triclinic InCs2BTe5 [P1] by r2SCAN+rVV10 => fraction of the Wulff shape covered by the predominant {hkl} family 25 %
orthorhombic InZn3Co12N3 [Amm2] by DFT-r2SCAN => largest local moment 2.08 Bohr magnetons, magnetization 0.85 T, magnitude of the spin polarisation P at the Fermi energy 41 %, E(lowest non-FM order) − E(FM) 6 meV per magnetic atom
tetragonal Mg4Sc4La6CaBaGe8H6 [P4mm] by DFT-r2SCAN => density ρ 4.95 g/cm^3, E_hull (compound itself excluded from the hull) 41 meV atom⁻¹, cohesive energy of the solid 3.96 eV/atom, DOS at the Fermi level 0.15 per eV per atom
ScZrC [F-43m] by DFT-r2SCAN => net magnetic moment μ 0.00 μB/atom